Calculated properties

A Co$_{i}$-In$_{Si}$ pair in c-Si (charge 0, spin 1, about C3v symmetry, nucleus: Co with 9 Si at 2.46 to 2.80 Å and 1 In at 2.57 Å, part of the defect and with the most spin) was studied in hybrid DFT (HSE06), where its Voronoi atomic spin population ρ equals 1.811 electrons, its local s-channel spin population (PAW-sphere projection) equals 0.008 electrons, its net p-electron spin within the atom's projector augmented-wave sphere equals 0.008 electrons and its d-orbital spin population in the atom's PAW sphere equals 1.804 electrons.

Within r²SCAN+rVV10, the etch reaction CuCl2(s) + 2 Hacnac(g) → Cu(acnac)2(g) + 2 HCl(g) (acnac = 4-iminopent-2-en-2-olate) of bulk CuCl2 [C2/m] is found to have an overall ΔE per removed atom of 1.45 eV.

the aqueous cleavage of the Ge-Ge bond of GeH(GeH3)(OH)-GeH3 (a cluster model of germanium) by NH2O⁻ (3 further explicit waters, etchant at 1 mol/L, associative path) was studied in ωB97M-V/SMD//B3LYP-D4 (remark: this method missed its lab check; the vibrations don't confirm a saddle), where its second-transition-state electronic energy ΔE measured from the isolated reactants (Ge–Ge bond scission) equals 1.6 kJ/mol.

Within DFT (r2SCAN), Ta at the Rh(111)/TiN(111) coincidence interface with N-terminated TiN (one solute atom per 1.00 nm², matched at 16:13 surface cells, rotated by 13.9°, TiN strained by -0.4% and -0.4%) (remark: this method missed its lab check; an idealized interface, with no sites tried inside the TiN; the host has moments that may be an artifact) is found to have a change in ideal work of separation per segregant atom, Rice-Wang thermodynamic model, segregant on the Rh fracture surface (negative if embrittling) of 0.62 eV and a change in work of separation per area for cleavage that leaves the solute on rhodium of 0.10 J m-2.

AlN(0001), with three F for every four top Al atoms, after replacing 4.0 N per nm² by 3 F each (1.00 nm² cell) was studied in RPBE//r²SCAN+rVV10 (remark: a rebuilt layer, which a real surface needn't reach; the polar slab has an unscreened field), where its E$_{vac}$(modified) − E$_{vac}$(unmodified), each relative to the potential deep in the slab equals 0.35 eV.

Within PBEsol on r²SCAN geometries, vacancy-mediated migration of Hf in orthorhombic TiSi$_2$ [#63] (on Ti's site, paired with a vacancy of Ti, axes a < c < b) (remark: the same calculation in r2SCAN missed its lab check) is found to have an extrinsic diffusion activation energy (fixed vacancy concentration) of 5.68 eV.

Hg$_{Ti}$ in rutile TiO$_2$ (net spin 0 μB at charge 0 and 1 μB at charge -1, in a metastable form at charge 0) was studied in DD-r²SCAN (remark: one charge is never the lowest (negative U); depends on the cell's size; such values missed their lab check), where its vertical photoluminescence energy for electron capture at charge 0 equals 1.65 eV.

An O atom (bonded to 2 Ga and 1 Zn; 2.62 Å from the defect) at an O vacancy holding two H (charge +2; as one H on metal and a hydroxyl; the missing O was bonded to 3 Ga; nearest metals Ga at 1.5 Å, Zn at 2.9 Å, Ga at 3.0 Å, Ga at 3.0 Å and Ga at 3.0 Å) in amorphous mixed oxide of indium, gallium and zinc in the atomic proportions 1:4:1 was studied in DFT (r2SCAN) (remark: not checked against measurements; a learned potential made the glass; includes a lasting rearrangement of the glass; without the cell's charged background, about 0.2 eV higher per unit of positive charge; with the core hole its sign may differ), where its initial-state O 1s core-level shift (CLS) from the mean O binding energy in the defect-free film equals -0.13 eV and its initial-state O 1s core-level binding energy shift relative to the same atom in the defect-free structure equals 0.25 eV.

lanthanum- and hydrogen-doped Hf$_{0.5}$Zr$_{0.5}$O$_2$ in the nonpolar Pbcn o-phase (6.25% of cation sites and 3.12% of anion sites, respectively) (stress-free, one quasi-random Hf15Zr15La2O62H2 cell) was studied in r²SCAN+rVV10 (remark: not checked against measurements), where its calculated band gap (counting any defect levels) equals 4.77 eV.

An ordered monolayer of the sulfonic acid C6H6O3S (R-SO3H → RSO3* + H*, R = phenyl, H* on a surface anion) on uncoated wurtzite-phase ZnO (10$\bar{1}$0) was studied in optB88-vdW on rev-vdW-DF2 geometries (remark: not checked against measurements; a small difference, which magnifies errors), where its reaction energy ΔE$_r$ per molecule inserted into the monolayer (from 2.39 to 2.98 molecules/nm², negative if downhill) equals -3.1 eV and its reaction energy ΔE$_r$ per molecule inserted into the monolayer (from 2.98 to 3.98 molecules/nm², negative if downhill) equals -2.4 eV.

the reaction Hf(CH3O)(MeCp)(CH3)* → Hf(CH3O)(CH3)* + (MeCp)* on Hf/N-terminated HfN(100) was studied in harmonic transition-state theory on r²SCAN+rVV10//rev-vdW-DF2 (remark: the same calculation in rev-vdW-DF2 missed its lab check on barriers), where its log10(k$_f$/s⁻¹) at 200 °C equals -2.6, its log10(k$_f$/s⁻¹) at 300 °C equals 0.0, its log10(k$_f$/s⁻¹) at 400 °C equals 1.9 and its log10 of the site-normalized backward rate constant in s⁻¹ at unit coverages, 300 °C equals 4.0.

Within DFT (r2SCAN), Cr at the Σ9 (221)[1-10] symmetric tilt grain boundary in bcc Mo (most stable site, one solute atom per 0.89 nm²) is found to have a distance from the Cr solute to the nearest Mo atom of 2.31 Å, a Bader charge of solute Cr of 0.04 e, a Hirshfeld-partitioned magnetic moment of solute Cr of 0.00 μ_B and a Voronoi cell volume of the Cr solute of 13.8 Å³.

Within HSE06-D3(BJ)//r²SCAN+rVV10, the ligand transfer F* + GaCl3 → Cl* + GaFCl2, which hands Cl to a top Al atom (originally bonded to 3 O and 3 F) on fluorinated α-Al2O3(0001), with 15.3 F per nm² (1.37 nm² cell) (remark: not checked against measurements; a surface atom is also pulled from its site) is found to have a reaction energy before product desorption, relative to the separated reactants of 1.59 eV.

Within r²SCAN with semicore states, an O atom (bonded to 3 In at 2.03 to 2.16 Å) in a-InZnO (In:Zn = 5:1) (defect-free, quenched sample 5) (remark: such values missed their lab check; a learned potential made the glass) is found to have a ¹⁷O quadrupolar coupling constant C_Q of 4.41 MHz.

Within r²SCAN+rVV10 on r²SCAN geometries, the recoil ejection of S from the surface of rearranged form of bare monoclinic HfO2(001), then modified (O replaced by S: 2.8 per nm²) (kick along the outward normal to the S atom, which has 2 S-Hf bonds to the surface and is outermost, 1.06 nm² cell at 0 K) (remark: not checked against measurements) is found to have an unrelaxed removal energy of neutral S (all atoms fixed) of 8.04 eV.

Within binary-encounter-Bethe (BEB) theory on G0W0 levels//ωB97X-D3(BJ), gaseous Y(OMe) (name: methoxoyttrium) (remark: not checked against measurements) is found to have a peak electron-impact TICS of 11.4 Å² and an electron energy at the peak of the ionisation cross section of 57 eV.

Within binary-encounter-Bethe (BEB) theory on Hartree-Fock orbitals with an ωB97M-V threshold, gaseous ZrCl3(OiPr) (name: trichloro(isopropoxo)zirconium) (remark: not checked against measurements) is found to have a Maxwellian EII rate coefficient at kT_e = 2 eV of 2.7e-16 m³/s and a Maxwellian EII rate coefficient at kT_e = 3 eV of 2.9e-15 m³/s.

Within DFT (r2SCAN), a Zn atom (bonded to 4 O; 3.98 Å from the defect) at an O vacancy (charge 0; the missing O was bonded to 5 Zn; nearest metals Zn at 1.9 Å, Zn at 2.0 Å, Zn at 2.1 Å, Zn at 2.4 Å and Zn at 2.6 Å) in a-GaZnO (Ga:Zn = 1:5) (remark: not checked against measurements; a learned potential made the glass; with the core hole its sign may differ) is found to have an initial-state Zn 1s core-level shift (CLS) from the mean Zn binding energy in the defect-free film of 0.23 eV and an initial-state Zn 1s core-level binding energy shift relative to the same atom in the defect-free structure of 0.36 eV.

the reaction [Ga(H$_2$O)$_6$]³⁺ + C$_5$H$_{10}$NO$_2$S⁻ ⇌ [Ga(C$_5$H$_{10}$NO$_2$S)(H$_2$O)$_4$]²⁺ + 2 H$_2$O in aqueous solution (ligand, in any protonation state: L-methioninate) was studied in LC-ωPBE-D3(BJ)/SMD//B3LYP-D4 with no outer waters (remark: the same calculation in ωB97M-V/SMD missed its lab check; the method's mean absolute error on like measurements is 10.4 log units), where its decadic logarithm of the complexation constant at 25 °C equals 23.9.

Within HISS, an O vacancy with added H near the interface of SiO2 on the polar faces of 4H-SiC (model 3) (0.8 Å into the amorphous SiO2 from interface 1, the Si face, (0001), of 4H-SiC against SiO2) (remark: one site in one model; not checked against measurements) is found to have an energy required to remove the H atom to a free neutral atom at fixed defect charge +1 of 4.41 eV, an E$_b$(H) (free-atom reference, E$_F$ = E$_V$ of 4H-SiC, positive if bound) of 3.49 eV and an E$_b$ vs. free H atom (E$_F$ = E$_v$ + E$_g$/2 in 4H-SiC, > 0 if bound) of 1.72 eV.

Within LAK with a full core hole on r²SCAN geometries, an O atom (neighbours Ga at 1.88 Å (which has 4 O), Ga at 2.04 Å (5 O), In at 2.22 Å (6 O), In at 2.49 Å (5 O)) in a-InGaZnO$_4$ cooled at a rate of 270 × 10¹² K/s (defect-free, quenched sample 5, rearranged to a lower form, 1 eV broadening, energy scale calibrated to ZnO's measured peak) (remark: such values missed their lab check; a learned potential made the glass) is found to have an O K-edge absorption threshold (taken at a cross-section of 0.25 Mb) of 531.97 eV, a center of mass of the O K-edge XAS spectrum between 528 and 548 eV of 538.47 eV, an energy position of peak 1 of 2 in the O K-edge X-ray absorption near-edge structure of 534.2 eV and an O K-edge absorption peak energy (2nd of 2 peaks) of 536.6 eV.

Within PBE0-D3(BJ)//ωB97X-D3(BJ), gaseous S(OH)(OtBu) (name: (tert-butoxo)(hydroxo)sulfur) (remark: not checked against measurements) is found to have a vertical ionisation energy (VIE) of 8.45 eV, an adiabatic ionization energy of 7.82 eV, an AEA (anion rearranges) of 1.30 eV and a VDE (rearranged anion) of 2.14 eV.

Within HSE06 on r²SCAN+rVV10 geometries, parallel CdI$_2$-type ZnBr$_2$-on-ZrSe$_2$ bilayer, AbC BcA stacked (sites lettered from the bottom, anions in capitals, strained to a common lattice) (remark: not checked against measurements) is found to have a calculated band gap of 1.09 eV.

O_i in a-In$_2$O$_3$ (at a site where it rests at charge 0 as a peroxide ion, with O bonded to In at 2.21 Å, In at 2.42 Å, and O bonded to In at 2.25 Å, In at 2.32 Å, In at 2.56 Å) was studied in DD-PBE0 (remark: a learned potential made the glass; not checked against measurements, and a related check on crystals missed; a single hole may be bound too weakly; one site in one model), where its correlation energy U equals -0.36 eV.